According to r2SCAN, In-substituted wurtzite GaN (16.7% cation-site substitution) (zero stress, single Ga40In8N48 SQS, lowest-energy unconstrained switching path found, 48 f.u. reversed) (remark: not checked against measurements) has a switching barrier of 113.5 meV per formula unit.
At the r²SCAN with HSE06 band edges level, interstitial C in rutile SnO2 (P42/mnm) (in the growth that favours it most, with chemical potentials relative to the elements of 0 eV for C) (remark: a lower state may be missing; an unsure finite-size correction; not checked against measurements) shows a formation energy with Fermi level at valence band top (charge +4) of -4.80 eV and a formation energy with Fermi level in mid gap of 0.90 eV.
At the rev-vdW-DF2 level, SiH3* on Si-terminated tetragonal MoSi2(112) (supercell area of 1.24 nm²) (remark: not checked against measurements) shows a mean formation energy per adsorbate (0.8 per nm², against SiH4(g) and H2(g)) of -0.78 eV, a mean formation energy per adsorbate (2.4 per nm², against SiH4(g) and H2(g)) of -0.74 eV, a mean formation energy per adsorbate (3.2 per nm², against SiH4(g) and H2(g)) of -0.72 eV, a mean formation energy per adsorbate (4.8 per nm², against SiH4(g) and H2(g)) of -0.68 eV, a mean formation energy per adsorbate (5.6 per nm², against SiH4(g) and H2(g)) of -0.59 eV and a mean formation energy per adsorbate (6.5 per nm², against SiH4(g) and H2(g)) of -0.51 eV.
At the r²SCAN+rVV10 level, W(110)-supported Pd5 cluster (most stable cluster geometry obtained, surface reaction not included) (remark: this method missed its lab check) shows a binding energy per atom against isolated adatoms (positive if bound) of 0.12 eV, an energy to detach one atom as an isolated adatom of 0.19 eV, a binding energy per atom against free atoms (positive if bound) of 5.16 eV and an energy to split into adsorbed clusters of 3 and 2 atoms of 0.26 eV.
At the r²SCAN + T-matrix and Boltzmann transport level, N_O in monoclinic ZrO2 (P21/c) (O_3c site, defect charge -1, scattering by carriers omitted, directional average) (remark: this method missed its lab check on dopants that give free carriers; the defect's scattering is probably a little low; the host's anharmonic force constants fit less well than usual) shows a threshold defect concentration (lowering the lattice thermal conductivity at 300 K by 10%) of 5.9e+20 cm⁻³.
According to r2SCAN, the Ge_Ga–Li_Ga complex in wurtzite GaN (charge -1, Cs symmetry, local vibrational mode: the 6th highest of 8, in a phonon gap) (remark: its lab check passed, but had no case like this) has an isotope shift of the harmonic wavenumber (⁶Li in place of ⁷Li at the defect's Li) of 8.3 cm-1.
At the rev-vdW-DF2 level, the band of the Si-H stretch of SiH bonded to three Si (2 modes per cell) at the reacting site before the step SiH3* → SiH* + H2(g) (at two bonded surface atoms (Si-SiH3 and Si-H)) on Si(110) surface with all other sites capped by H (1.3 nm² surface cell) (remark: not checked against measurements) shows an infrared intensity (per cell, field normal to the surface) of 15 km/mol.
At the harmonic transition-state theory on optB88-vdW//rev-vdW-DF2 level, the reaction Mo(cyclo[C(CHCH3)CHCHCHCHCH])(PhEt)* → Mo(PhEt)* + cyclo[C(CHCH3)CHCHCHCHCH]* on Mo(110) (PhEt: ethylbenzene) (remark: the same calculation in rev-vdW-DF2 missed its lab check on barriers; the barrier may be far too high, as the path may not begin at the reactant's lowest pose) shows a log10 of the forward rate constant in s⁻¹ (200 °C) of 6.9, a log10 of the forward rate constant in s⁻¹ (300 °C) of 8.1, a log10 of the forward rate constant in s⁻¹ (400 °C) of 8.9 and a log10 of the backward rate constant in s⁻¹ (300 °C, per site at unit coverages) of 3.1.